{"formula": "BaAg₂GeSe₄", "sg": "I222, orthorhombic", "case": "arsenic-for-selenium substitution, sublattice concentration 1/16", "xc": "LDA", "remark": "doubtful: it includes the strain energy of another functional's geometry", "substitutional energy [eV]": 1.10}
{"formula": "TiSnS₂Se₂", "sg": "P3̄m1, trigonal", "case": "niobium-for-titanium substitution, sublattice concentration 1/4", "xc": "rVV10", "substitutional energy [eV]": 0.94}
{"formula": "TiMnO₄", "sg": "P2₁/c, monoclinic", "case": "sulfur-for-oxygen substitution (next to 1 Mn and 2 Ti), sublattice concentration 1/24", "xc": "PBEsol", "substitutional energy [eV]": 4.30}
{"formula": "Cd₃Zn₄O₇", "sg": "Cm, monoclinic", "case": "copper-for-zinc substitution (site 3 of 4), sublattice concentration 1/12", "xc": "r²SCAN+rVV10", "substitutional energy [eV]": 2.45}